{"compound": "MnFeGa2", "space_group": "I4/mmm", "method": "r2SCAN meta-GGA", "density [g/cm³]": 7.75, "energy above competing phases [meV/atom]": 7, "cohesive energy [eV/atom]": 3.57, "states at Fermi level [per eV per atom]": 0.28}
{"compound": "Ge2Sb4Se3", "space_group": "P-3m1", "method": "r²SCAN+D4", "density [g/cm³]": 5.64, "energy above competing phases [meV/atom]": 55, "states at Fermi level [per eV per atom]": 0.01}